With hybrid DFT (HSE06), we obtain for Fe substituting for Ta in LiNbO3-type TaLiO3 a closest iron–oxygen distance, charge state +5 of 1.63 Å, a distance of the Fe atom from the lattice site, charge +5 of 0.44 Å, a closest iron–oxygen distance, charge state +4 of 1.66 Å, a distance of the Fe atom from the lattice site, charge +4 of 0.37 Å, a closest iron–oxygen distance, charge state +3 of 1.69 Å and a distance of the Fe atom from the lattice site, charge +3 of 0.43 Å.